{"compound": "diamond-cubic Ge", "space_group": "Fd-3m", "system": "Ga on Ge's site next to interstitial H, at the measured lattice, charge 0, Cs but nearly C3v symmetry", "method": "RPBE", "d(H–Ge) at the defect (64-atom host supercell, 1 k-point) [Å]": 1.603}